r²SCAN+U run on CoP₂O₇ in P2₁, No. 4 finished: crystal density = 3.36 g/cm3